DFT results

Within PBEsol, Mg2Cd8S6TeSe3 in Pm is found to have a computed VBM–CBM gap of 0.7 eV. AlB2-type NbB2 in P6/mmm (+3.6% biaxial strain in the (10-10) plane, other dimensions held) was studied in LDA, where its computed VBM–CBM gap equals 0.0 eV. Experiment gives unstrained NbB2 (AlB2 type, P6/mmm) a band gap of 0 eV (a metal, no gap). Within rSCAN, YAgCuCd in F-43m, No. 216 is found to have a computed VBM–CBM gap of 0.0 eV. Within PBEsol, In4Al3N2As5 in R3m, No. 160 is found to have a computed VBM–CBM gap of 0.0 eV. BaAuGe3 in I4mm, No. 107 was studied in HSE06, where its computed VBM–CBM gap equals 0.0 eV. TeAsI in P21/m (+2.4% biaxial strain in the (100) plane) was studied in CAM-B3LYP, where its computed VBM–CBM gap equals 3.4 eV. Cd2GeSe4 in Fmm2, No. 42 was studied in HSE06, where its computed VBM–CBM gap equals 2.3 eV. Within HSE06+D3(BJ), tin ditelluride (SnTe2) in P6_3mc, No. 186 (under uniaxial strain of +3% in the [0001] direction, other dimensions fixed) is found to have a computed VBM–CBM gap of 0.0 eV.